atomic Cl on the F-terminated Si(111) surface, with every outermost Si atom capped by one F, 0.87/nm² coverage / r²SCAN+rVV10 (remark: an idealized termination; a bond of the surface opens) / shortest Cl(adsorbate)-Si(surface) bond length: 2.06 Å